First-principles data

We ran vdW-DF2 on ordered Mg0.75Zn0.25Se (Amm2, #38) and found that its volume is 27.3 Å³/atom.

When CsCl-type RuSi (Pm-3m, #221) is calculated with HISS, the volume is 12.0 Å³/atom.